According to MACE-MPA-0 (machine-learned potential), InGaPAs (R3m) has an E_f of -0.30 eV/atom.
According to PBEsol, Pb2TiSnO6 (P4mm) has an E_f of -1.90 eV/atom.
According to PBE, Sn2HgSeTe2 (P3m1) has an E_f of -0.25 eV/atom.
At the PBEsol level, BaReO3 (P6_3/mmc) shows an E_f of -2.01 eV/atom.